Computed values

Calculations on a regular N atom near the interface of Si4O5N2 on Si(001) (0.1 Å into the amorphous Si4O5N2 from interface 2, total charge +1, reaction: H in a bond of the channel → H on the interface's N) with HISS (remark: one path at one site in one model; not checked against measurements) yield an activation energy of the reverse reaction of 2.18 eV.